4H-silicon carbide, complex of scandium at the silicon position and chlorine at the carbon position, 4H polytype, charge -1, spin 1/2, on the hexagonal site of C and the quasi-cubic site of Si, about C1 symmetry, nucleus: Si with 3 C at 1.83 to 1.84 Å, 1 Cl at 2.38 Å and 3 Si at 2.63 to 2.64 Å, with the most spin; DD-PBE0 on HSE06 geometries; spin density integrated over the atom's Voronoi cell: 0.292 electrons
polar orthorhombic hafnium oxide in Pca2₁, complex of scandium at the hafnium position and fluorine at the oxygen position, charge -1, spin 1/2, on the O site with 3 Hf at a mean 2.10 Å, about C1 symmetry, nucleus: Hf with 6 O at 2.06 to 2.34 Å and 1 F at 2.32 Å, with the most spin; PBEsol on HSE06 geometries (remark: this charge is never the stable one; the electron may be partly the host's own); spin density integrated over the atom's Voronoi cell: 0.204 electrons